Simulation summary

underdense amorphous InGaZnO4 of density 5.53 g/cm³, In atom (bonded to 6 O at 2.08 to 2.55 Å), defect-free, quenched sample 1 by r²SCAN (remark: such values missed their lab check, which had only other elements; a learned potential made the glass) -> QCC C_Q for In-115 -222 MHz, electric field gradient asymmetry parameter 0.88